According to r2SCAN, SrCa(OH)4 in I41/a has an epitaxial strain on Ge(001) (best simple symmetry-preserving lattice match) of 12.4 %.